a photodiode's simulation (drift-diffusion, with HSE06's gap and AMSET on r²SCAN's bands) run on gamma′-V₂O₅, wavelength: 248, thickness: 2000, diameter: 80, bias: 5, gap: HSE06, bands: semilocal finished: quantum efficiency at a wavelength of 248 nm = 100 %